r²SCAN+rVV10 with HSE06 band edges predicts that Pnnm RuP2(010) on P21 HfZrO4(102) [ferroelectric hafnia (210)] has a valence band offset of the film with respect to the substrate of 1.73 eV and a conduction band offset of the film with respect to the substrate of -2.95 eV.

r²SCAN+rVV10 with HSE06 band edges predicts that Pnnm PtO2(010) on C2/c Y2MoO6(010) has a valence band offset of the film with respect to the substrate of 1.32 eV and a conduction band offset of the film with respect to the substrate of 0.105 eV.

r²SCAN+rVV10 with HSE06 band edges gives a CaPtO$_3$(010)/Ca$_2$SnO$_4$(010) junction a valence band offset of the film with respect to the substrate of 0.789 eV and a conduction band offset of the film with respect to the substrate of -0.577 eV.

r²SCAN+rVV10 with HSE06 band edges predicts that a ScF$_3$(100)/GaAs(100) junction, coincidence cell 2 has a valence band offset of the film with respect to the substrate of -5.41 eV and a conduction band offset of the film with respect to the substrate of 2.07 eV.

r²SCAN+rVV10 with HSE06 band edges gives P63/mmc MoTe2(0001) on Cmm2 V2MoO8(010) a valence band offset of the film with respect to the substrate of 1.51 eV and a conduction band offset of the film with respect to the substrate of 0.774 eV.

r²SCAN+rVV10 with HSE06 band edges gives Pnma YAlO3(100) on R-3 MnTiO3(10-14) a valence band offset of the film with respect to the substrate of -1.79 eV and a conduction band offset of the film with respect to the substrate of 2.21 eV.

r²SCAN+rVV10 with HSE06 band edges predicts that a trigonal La$_2$O$_3$(0001)/SrIn$_2$O$_4$(001) junction has a valence band offset of the film with respect to the substrate of 0.850 eV and a conduction band offset of the film with respect to the substrate of 2.64 eV.

r²SCAN+rVV10 with HSE06 band edges predicts that a BaCu$_2$S$_2$(101)/Si(111) junction has a valence band offset of the film with respect to the substrate of -0.690 eV and a conduction band offset of the film with respect to the substrate of 0.226 eV.

r²SCAN+rVV10 with HSE06 band edges predicts that an AlSb(110)/AlNbO$_4$(110) junction has a valence band offset of the film with respect to the substrate of 4.17 eV and a conduction band offset of the film with respect to the substrate of 0.611 eV.

r²SCAN+rVV10 with HSE06 band edges predicts that Fm-3m Ar(100) on Fm-3m MgS(100), fit 2 has a valence band offset of the film with respect to the substrate of -5.35 eV and a conduction band offset of the film with respect to the substrate of 1.23 eV.

r²SCAN+rVV10 with HSE06 band edges predicts that an InP(110)/BaSrTi$_2$O$_6$(110) [perovskite (100)] junction has a valence band offset of the film with respect to the substrate of 1.94 eV and a conduction band offset of the film with respect to the substrate of 0.0167 eV.

r²SCAN+rVV10 with HSE06 band edges gives a CaF$_2$(110)/Y$_6$WO$_{12}$(01$\bar{1}$2) junction a valence band offset of the film with respect to the substrate of -2.79 eV and a conduction band offset of the film with respect to the substrate of 2.29 eV.

r²SCAN+rVV10 with HSE06 band edges predicts that a ZnTe(110)/CuInS$_2$(101) junction has a valence band offset of the film with respect to the substrate of 0.262 eV and a conduction band offset of the film with respect to the substrate of 1.11 eV.

r²SCAN+rVV10 with HSE06 band edges predicts that a TeO$_2$(101)/MoSe$_2$(0001) junction has a valence band offset of the film with respect to the substrate of -1.67 eV and a conduction band offset of the film with respect to the substrate of 1.05 eV.

r²SCAN+rVV10 with HSE06 band edges predicts that a K$_2$S$_3$(100)/BaSnO$_3$(110) junction has a valence band offset of the film with respect to the substrate of 2.28 eV and a conduction band offset of the film with respect to the substrate of 2.06 eV.

r²SCAN+rVV10 with HSE06 band edges predicts that a RbN$_3$(112)/monoclinic Ga$_2$O$_3$(100) junction has a valence band offset of the film with respect to the substrate of 0.805 eV and a conduction band offset of the film with respect to the substrate of 2.20 eV.